CoSiTa4 (#124); r2SCAN; ⟨ε_2^inter⟩ (800–2500 nm) 39
CaNiSi2 (#166); r2SCAN; ⟨ε_2^inter⟩ (800–2500 nm) 12
Au9Pd2Pt (#123); r2SCAN; ⟨ε_2^inter⟩ (800–2500 nm) 13
Ta2WMn (Pmma); r2SCAN; ⟨ε_2^inter⟩ (800–2500 nm) 34
PtTe3Y4 (#65); r²SCAN+rVV10; ⟨ε_2^inter⟩ (800–2500 nm) 15
Al8Co4Sr (#139); r2SCAN; ⟨ε_2^inter⟩ (800–2500 nm) 37
Ag3Au6Pd2 (#12); r2SCAN; ⟨ε_2^inter⟩ (800–2500 nm) 19
Br8KRuTl2 (#10); r²SCAN+rVV10; ⟨ε_2^inter⟩ (800–2500 nm) 4.9
PtSn8Y4 (#25); r2SCAN; ⟨ε_2^inter⟩ (800–2500 nm) 37
Pt2Ru (#139); r2SCAN; ⟨ε_2^inter⟩ (800–2500 nm) 88
Al3Ge4Sm2 (#64); r2SCAN; ⟨ε_2^inter⟩ (800–2500 nm) 42
B6Ho2Os (#55); r2SCAN; ⟨ε_2^inter⟩ (800–2500 nm) 11
Al3BaCa2Ga2 (#194); r2SCAN; ⟨ε_2^inter⟩ (800–2500 nm) 33
CeMg2Si2 (#123); r2SCAN; ⟨ε_2^inter⟩ (800–2500 nm) 37
Al6Cu10Ga (#162); r2SCAN; ⟨ε_2^inter⟩ (800–2500 nm) 34
AgCuIn2Pd2Zr2 (#115); r2SCAN; ⟨ε_2^inter⟩ (800–2500 nm) 27
Ca2Ir2P (C2/c); r2SCAN; ⟨ε_2^inter⟩ (800–2500 nm) 22
Au8Zn (#71); r2SCAN; ⟨ε_2^inter⟩ (800–2500 nm) 16
Ge2LaTaTi (#119); r2SCAN; ⟨ε_2^inter⟩ (800–2500 nm) 20
Ca8RhSn2 (C2/m); r2SCAN; ⟨ε_2^inter⟩ (800–2500 nm) 20
Ba3Pt2As4 (C2/m); r²SCAN+rVV10; ⟨ε_2^inter⟩ (800–2500 nm) 9.5
VRh4Pt4 (I4/mmm); r2SCAN; ⟨ε_2^inter⟩ (800–2500 nm) 90
Ca4Au3Sn (R-3m); r2SCAN; ⟨ε_2^inter⟩ (800–2500 nm) 34
Pd4Cu5Al (P-1); r2SCAN; ⟨ε_2^inter⟩ (800–2500 nm) 23
LuAuSi (P-6m2); r2SCAN; ⟨ε_2^inter⟩ (800–2500 nm) 22
S5SnY6 (#12); r2SCAN; ⟨ε_2^inter⟩ (800–2500 nm) 15
V4InGaC2 (P-6m2); r2SCAN; ⟨ε_2^inter⟩ (800–2500 nm) 26
Al4Mo2Y (#139); r2SCAN; ⟨ε_2^inter⟩ (800–2500 nm) 32
Al3Ba5Ga2Sn (#187); r2SCAN; ⟨ε_2^inter⟩ (800–2500 nm) 21
NbSiV2 (#63); r2SCAN; ⟨ε_2^inter⟩ (800–2500 nm) 41
LaAuAl6 (P4/mmm); r2SCAN; ⟨ε_2^inter⟩ (800–2500 nm) 41
MgPd14Sb (#123); r2SCAN; ⟨ε_2^inter⟩ (800–2500 nm) 53